Calculated properties

* amorphous SiO2 with 4.1 OH per nm², reaction O-H* + Hf(NMe2)4 → O-Hf(NMe2)3* + HNMe2 (Hf(NMe2)4 = tetrakis(dimethylamido)hafnium) at a full inhibitor layer of butyl(dimethylamino)dimethylsilane (bound by SiMe2(nBu)(NMe2) + H* → SiC6H15* + C2H7N; 2.1 per nm²), less one molecule per cell,, 1.45 nm² cell, gas at 10 Pa: transition-state theory on ωB97M-V//r2SCAN+rVV10 (remark: not checked against measurements; from a constrained structure, not a true saddle; one patch of a glass that a learned potential made; the slab has a lower form; with estimated vibrations) activation energy of the reaction from the adsorbed state, from the local Arrhenius slope at 250 °C 0.07 eV, common logarithm of the forward reaction rate coefficient (per second, from the adsorbed state) at 250 °C 9.2, decadic logarithm of the reverse reaction rate constant, k in s⁻¹, at 250 °C 1.3, decadic logarithm of the reaction probability per incident molecule at 250 °C -0.2